DFT results

At the r²SCAN+rVV10//rev-vdW-DF2 level, the reaction SiH2I2* → SiH2I* + I* on Si/Ti-terminated Ti5Si3(0001) (remark: not checked against measurements; run without spin, with rev-vdW-DF2's change with spin added; the program warned about an electronic state; an adsorbate has partly split) shows an energy of reaction with all species adsorbed separately of -1.91 eV.

At the HSE06 level, Ca on Al's site next to Ga on Al's site in α-Al2O3 (R-3c) (charge 0, spin 1/2, about C1 symmetry, nucleus: Al with 6 O at 1.84 to 1.95 Å, 1.95 Å from the atom with the most spin) (remark: the isotropic part lacks core polarization) shows a smallest-magnitude principal value of the ²⁷Al hyperfine tensor of -7.37 MHz, an intermediate-magnitude principal value of the ²⁷Al hyperfine tensor of -13.9 MHz and a ²⁷Al principal hyperfine constant A$_{ii}$ (largest in magnitude) of -14.0 MHz.